DFT results

Na2RbCs3As2 [P3m1, no. 156], (11-20) surface plane, slab thickness = 8.1 Å
functional: MS-B86bl
remark: doubtful: it includes the strain energy of another functional's geometry
surface energy: 0.18 J m⁻²